First-principles data

When Al<sub>5</sub>InMg<sub>2</sub> (C222, orthorhombic) is calculated with PET-OMat-S (machine-learned potential) (remark: doubtful), the energy of mixing ΔE<sub>mix</sub> (reference states: MgIn<sub>3</sub> and MgAl<sub>3</sub>, both in space group I4/mmm) is 39.53 meV per atom.